crystal  space group  theory  result
Al5N2P2Sb  I-4m2, tetragonal  PET-OMat-S (machine-learned potential)  shear modulus (Hill average) 46.87 GPa; Young's modulus (Hill average) 121.0 GPa; elastic constant C11 146.9 GPa; elastic constant C12 65.61 GPa; elastic constant C13 75.98 GPa; elastic constant C33 138.9 GPa
Ag4Al  R-3m  MACE-MPA-0 (machine-learned potential)  shear modulus (Hill average) 25.27 GPa; Young's modulus (Hill average) 68.48 GPa; elastic constant C11 117.2 GPa; elastic constant C12 63.79 GPa; elastic constant C13 52.51 GPa; elastic constant C33 136.1 GPa
W4PtGaS8  F-43m  GGA-PBEsol  shear modulus (Hill average) 15.65 GPa; Young's modulus (Hill average) 45.29 GPa; elastic constant C11 152.4 GPa; elastic constant C12 138.2 GPa; elastic constant C44 26.32 GPa; Poisson's ratio (Hill average) 0.447
HfSeTe  P3m1, trigonal  r2SCAN+rVV10  shear modulus (Hill average) 21.83 GPa; Young's modulus (Hill average) 52.86 GPa; elastic constant C11 99.96 GPa; elastic constant C12 19.71 GPa; elastic constant C13 8.86 GPa; elastic constant C33 35.61 GPa
MgHg2Se3 (magnesium mercury selenide)  Cc, monoclinic  GGA-PBEsol  shear modulus (Hill average) 14.26 GPa; Young's modulus (Hill average) 39.05 GPa; Poisson's ratio (Hill average) 0.369; longitudinal speed of sound in a polycrystal 3.236 km/s; transverse speed of sound in a polycrystal 1.476 km/s; elastic Debye temperature 163.1 K
Pb2ZrO6  P-3m1  MACE-MPA-0 (machine-learned potential)  shear modulus (Hill average) 46.88 GPa; Young's modulus (Hill average) 118.9 GPa; elastic constant C11 184.7 GPa; elastic constant C12 73.13 GPa; elastic constant C13 66.27 GPa; elastic constant C33 77.78 GPa
Y2Al3InN6  P1  PET-OMAD-S (machine-learned potential)  shear modulus (Hill average) 53.54 GPa; Young's modulus (Hill average) 143.5 GPa; Poisson's ratio (Hill average) 0.341; longitudinal speed of sound in a polycrystal 6.832 km/s; transverse speed of sound in a polycrystal 3.360 km/s; elastic Debye temperature 473.5 K
Co4NiPt3 intermetallic  Cm, monoclinic  MACE-MPA-0 (machine-learned potential)  shear modulus (Hill average) 78.09 GPa; Young's modulus (Hill average) 209.8 GPa; Poisson's ratio (Hill average) 0.344; longitudinal speed of sound in a polycrystal 4.827 km/s; transverse speed of sound in a polycrystal 2.356 km/s; elastic Debye temperature 335.3 K